First-principles data

Calculations on K2EuIO6 (space group Fm-3m) with DFT (r2SCAN) yield an occupation n_3p per K atom of 6.0, a centroid of the occupied K 3p PDOS (E_VBM = 0) of -11.57 eV, an occupation n_5d per Eu atom of 1.3, a centroid of the occupied Eu 5d PDOS (E_VBM = 0) of -3.17 eV, an occupation n_4f per Eu atom of 6.2 and a centroid of the occupied Eu 4f PDOS (E_VBM = 0) of -1.10 eV. Calculations on KNaBeCl4 (space group P21/m) with r²SCAN+rVV10 yield an occupation n_3p per K atom of 6.0, a centroid of the occupied K 3p PDOS (E_VBM = 0) of -11.34 eV, an occupation n_3p per Cl atom of 5.5 and a centroid of the occupied Cl 3p PDOS (E_VBM = 0) of -1.35 eV. With r²SCAN+rVV10, we obtain for C6H18Cl2N18NiO4 (space group P3, No. 143) an occupation n_3d per Ni atom of 8.3, a centroid of the occupied Ni 3d PDOS (E_VBM = 0) of -1.48 eV, an occupation n_2p per C atom of 2.2, a centroid of the occupied C 2p PDOS (E_VBM = 0) of -6.35 eV, an occupation n_2p per O atom of 4.7 and a centroid of the occupied O 2p PDOS (E_VBM = 0) of -4.20 eV. Calculations on Li4RhIrGa2 (space group P-4m2, No. 115) with DFT (r2SCAN) yield an occupation n_4p per Ga atom of 2.4 and a mean energy of the filled gallium 4p states measured from the Fermi level of -2.93 eV. With DFT (r2SCAN), we obtain for LaHfNi2Si2 (space group P-3m1, No. 164) an occupation n_3d per Ni atom of 8.8, a mean energy of the filled nickel 3d states measured from the Fermi level of -2.30 eV, an occupation n_3p per Si atom of 3.1 and a mean energy of the filled silicon 3p states measured from the Fermi level of -3.11 eV. With DFT (r2SCAN), we obtain for Ba2AcSbO6 (space group C2/m, No. 12) an occupation n_5p per Ba atom of 5.9, a centroid of the occupied Ba 5p PDOS (E_VBM = 0) of -10.84 eV, an occupation n_6d per Ac atom of 1.3, a centroid of the occupied Ac 6d PDOS (E_VBM = 0) of -2.25 eV, an occupation n_5f per Ac atom of 0.6 and a centroid of the occupied Ac 5f PDOS (E_VBM = 0) of -1.63 eV. With DFT (r2SCAN), we obtain for PbZr3O7 (space group P21/m) an occupation n_2p per O atom of 4.9 and a centroid of the occupied O 2p PDOS (E_VBM = 0) of -2.59 eV. Calculations on Fe3Co (space group Pmma, No. 51) with DFT (r2SCAN) yield an occupation n_3d per Fe atom of 6.8, a mean energy of the filled iron 3d states measured from the Fermi level of -2.51 eV, an occupation n_3d per Co atom of 7.7 and a mean energy of the filled cobalt 3d states measured from the Fermi level of -2.78 eV. Calculations on Sc2Rh3Ge5 (space group Cmc21, No. 36) with DFT (r2SCAN) yield an occupation n_4p per Ge atom of 2.8 and a mean energy of the filled germanium 4p states measured from the Fermi level of -3.57 eV. Calculations on Pb2CuUS5 (space group Cmc21, No. 36) with DFT (r2SCAN) yield an occupation n_6s per Pb atom of 1.9, a centroid of the occupied Pb 6s PDOS (E_VBM = 0) of -7.42 eV, an occupation n_6p per Pb atom of 1.4, an occupation n_3d per Cu atom of 9.6, a centroid of the occupied Cu 3d PDOS (E_VBM = 0) of -1.96 eV and an occupation n_6d per U atom of 2.6. With r²SCAN+rVV10, we obtain for C14H16Cl2PtS2 (space group P-1, No. 2) an occupation n_3p per Cl atom of 5.5 and a centroid of the occupied Cl 3p PDOS (E_VBM = 0) of -2.18 eV. Calculations on Sr2YS3 (space group P-3m1) with DFT (r2SCAN) yield an occupation n_4d per Y atom of 2.0, an occupation n_3p per S atom of 5.1 and a mean energy of the filled sulfur 3p states measured from the Fermi level of -4.63 eV. Calculations on Cs3SnPS7 (space group P-1, No. 2) with r²SCAN+rVV10 yield an occupation n_3p per S atom of 4.7 and a centroid of the occupied S 3p PDOS (E_VBM = 0) of -1.92 eV. Calculations on LiCl·H2O (space group Cmcm, No. 63) with DFT (r2SCAN) yield an occupation n_2p per O atom of 5.1, a centroid of the occupied O 2p PDOS (E_VBM = 0) of -4.05 eV, an occupation n_1s per H atom of 0.4, a centroid of the occupied H 1s PDOS (E_VBM = 0) of -6.54 eV, an occupation n_3p per Cl atom of 5.7 and a centroid of the occupied Cl 3p PDOS (E_VBM = 0) of -0.72 eV. With r²SCAN+rVV10, we obtain for HgPdCl6 (space group P-31c, No. 163) an occupation n_5d per Hg atom of 10, a centroid of the occupied Hg 5d PDOS (E_VBM = 0) of -5.18 eV, an occupation n_4d per Pd atom of 8.2, a centroid of the occupied Pd 4d PDOS (E_VBM = 0) of -3.85 eV, an occupation n_3p per Cl atom of 5.4 and a centroid of the occupied Cl 3p PDOS (E_VBM = 0) of -2.00 eV. Calculations on Y8C3NSe3 (space group R-3m, No. 166) with DFT (r2SCAN) yield an occupation n_4d per Y atom of 1.8, a mean energy of the filled yttrium 4d states measured from the Fermi level of -2.75 eV, an occupation n_2p per C atom of 3.4, a mean energy of the filled carbon 2p states measured from the Fermi level of -1.97 eV, an occupation n_2p per N atom of 4.2 and a mean energy of the filled nitrogen 2p states measured from the Fermi level of -3.38 eV. Calculations on CsNp2O7 (space group Pm, No. 6) with r²SCAN+U yield an occupation n_5p per Cs atom of 5.9, a centroid of the occupied Cs 5p PDOS (E_VBM = 0) of -6.01 eV, an occupation n_6d per Np atom of 1.6, a centroid of the occupied Np 6d PDOS (E_VBM = 0) of -3.34 eV, an occupation n_5f per Np atom of 3.6 and a centroid of the occupied Np 5f PDOS (E_VBM = 0) of -1.84 eV. With DFT (r2SCAN), we obtain for Sr4Zn3In (space group Pmm2) an occupation n_3d per Zn atom of 10, a mean energy of the filled zinc 3d states measured from the Fermi level of -7.25 eV, an occupation n_5s per In atom of 1.7, a mean energy of the filled indium 5s states measured from the Fermi level of -5.24 eV, an occupation n_5p per In atom of 3.4 and a mean energy of the filled indium 5p states measured from the Fermi level of -1.32 eV. With DFT (r2SCAN), we obtain for Ba2Cu2TeSeF2 (space group P4mm) an occupation n_5p per Te atom of 5.1, a centroid of the occupied Te 5p PDOS (E_VBM = 0) of -3.05 eV, an occupation n_4p per Se atom of 5.1, a centroid of the occupied Se 4p PDOS (E_VBM = 0) of -3.37 eV, an occupation n_2p per F atom of 5.7 and a centroid of the occupied F 2p PDOS (E_VBM = 0) of -5.83 eV. Calculations on Cs4ScNp3S8 (space group R-3m, No. 166) with r²SCAN+rVV10 yield an occupation n_3p per S atom of 4.8 and a centroid of the occupied S 3p PDOS (E_VBM = 0) of -3.34 eV. With r²SCAN+rVV10, we obtain for La4IrSe3 (space group Cmmm) an occupation n_4p per Se atom of 4.5 and a mean energy of the filled selenium 4p states measured from the Fermi level of -4.12 eV. Calculations on Sc4ZnGa3 (space group Pmm2, No. 25) with DFT (r2SCAN) yield an occupation n_4p per Ga atom of 2.7 and a mean energy of the filled gallium 4p states measured from the Fermi level of -2.39 eV. With DFT (r2SCAN), we obtain for La6PdAg5 (space group Cmmm, No. 65) an occupation n_4d per Ag atom of 9.7 and a mean energy of the filled silver 4d states measured from the Fermi level of -5.07 eV. With DFT (r2SCAN), we obtain for SrZn2Ge2 (space group I4/mmm, No. 139) an occupation n_3d per Zn atom of 10, a mean energy of the filled zinc 3d states measured from the Fermi level of -7.56 eV, an occupation n_4s per Ge atom of 1.8, a mean energy of the filled germanium 4s states measured from the Fermi level of -8.20 eV, an occupation n_4p per Ge atom of 3.4 and a mean energy of the filled germanium 4p states measured from the Fermi level of -2.93 eV.